Simulation summary

Compound	Space group	System	Theory	Remark	Hole mass (harmonic mean over directions) [m_e]
SrFI	P4/nmm	-	r²SCAN	doubtful	0.955
GeSiO4	Pmn21	+2.4% biaxial strain in the (001) plane	GGA-PBE	-	1.479
Ga3PAs2	P3m1	keeping the Al3PAs2 lattice	GGA-PBEsol	-	0.084
Al3GaO6	Cm	-4.5% biaxial strain in the (010) plane, other dimensions held	GGA-PBEsol	doubtful	3.255